Computed values

Crystal  Space group  System  Method  Remark  Result
CaIr4Ga6  I-42m  -  r2SCAN meta-GGA  -  magnitude of C_Q(Ir) 489 MHz; maximum iridium nuclear quadrupole resonance (NQR) frequency 245 MHz
K2SrHgCl6  R3  -  r²SCAN+rVV10  -  electric field gradient (EFG) V_zz at mercury nuclei 2.59 ×10²¹ V/m²; asymmetry parameter of the electric field gradient at Hg 0.00
V2Pd3  I4/mmm  -  r²SCAN + SOC  -  MCA constant 0.057 MJ/m³; E_MAE 0.013 meV per magnetic atom
BiXeF9  P-1  -  r²SCAN+rVV10 shifted to the HSE06 gap  -  optical absorption edge at 10 μm⁻¹ (direct transitions only) 4.41 eV
Rb5RuO4  P4/nmm  -  r²SCAN+rVV10  -  electric field gradient (EFG) V_zz at ruthenium nuclei 4.64 ×10²¹ V/m²; asymmetry parameter of the electric field gradient at Ru 0.00; magnitude of C_Q(Ru) 51.6 MHz; maximum ruthenium nuclear quadrupole resonance (NQR) frequency 15.5 MHz; electric field gradient (EFG) V_zz at oxygen nuclei -1.89 ×10²¹ V/m²; asymmetry parameter of the electric field gradient at O 0.86
La6AuIn3  Pnnm  -  r2SCAN meta-GGA  -  electric field gradient (EFG) V_zz at gold nuclei 49.1 ×10²¹ V/m²; asymmetry parameter of the electric field gradient at Au 0.02; magnitude of C_Q(Au) 650 MHz; maximum gold nuclear quadrupole resonance (NQR) frequency 325 MHz
V2RhIr3  Cmmm  -  r2SCAN meta-GGA  -  asymmetry parameter of the electric field gradient at Rh 0.54
MnAlGe  Cm  -  r²SCAN + SOC  -  Mn orbital magnetic moment (spin quantization axis along b) 0.019 μB; m_orb(Mn) for M ∥ [0.16 0 1] 0.022 μB
RbUIrO6  Imma  -  r2SCAN meta-GGA  -  magnitude of C_Q(Ir) 413 MHz; maximum iridium nuclear quadrupole resonance (NQR) frequency 206 MHz
La2YIr  Pnma  193Ir Mössbauer spectrum  r2SCAN meta-GGA  -  quadrupole splitting ΔE_Q of Ir 3.39 mm/s; electric field gradient (EFG) V_zz at iridium nuclei 19.6 ×10²¹ V/m²; asymmetry parameter of the electric field gradient at Ir 0.87
Ir2Zn11  I-43m  193Ir Mössbauer spectrum  r2SCAN meta-GGA  -  quadrupole splitting ΔE_Q of Ir -0.68 mm/s; electric field gradient (EFG) V_zz at iridium nuclei -4.40 ×10²¹ V/m²; asymmetry parameter of the electric field gradient at Ir 0.00
WNiP2  P6_3/mmc  -  r²SCAN + SOC  The undoped crystal's own electrons and holes change the coefficient by 10 μV/K or more up to 10²¹ per cm³ at 300 K, up to 10²¹ at 600 K and up to 10²¹ at 900 K, and the second set's often at heavier doping and lower temperature too. Those values, of which some even have their sign reversed, hang on the overlap, and on giving electrons and holes the same relaxation time. r2SCAN can close a real gap. HSE06 gives these bands no gap  Seebeck coefficient S of the undoped material at 900 K -7 uV/K
CsOsTaO6  Imma  -  r2SCAN meta-GGA  -  electric field gradient (EFG) V_zz at osmium nuclei -14.4 ×10²¹ V/m²; asymmetry parameter of the electric field gradient at Os 0.45
SrAu2Ge2  I4/mmm  197Au Mössbauer spectrum  r2SCAN meta-GGA  -  quadrupole splitting ΔE_Q of Au -0.35 mm/s; electric field gradient (EFG) V_zz at gold nuclei -3.35 ×10²¹ V/m²; asymmetry parameter of the electric field gradient at Au 0.00
SrCa2Pd8Pt  R-3m  -  r2SCAN meta-GGA  -  electric field gradient (EFG) V_zz at platinum nuclei -18.2 ×10²¹ V/m²; asymmetry parameter of the electric field gradient at Pt 0.00
Mg6GeO8  Fm-3m  Sb_{Ge} center, growth conditions giving the lowest defect formation energy  r²SCAN with HSE06 band edges  -  energy of defect formation with the Fermi level at the gap centre 0.35 eV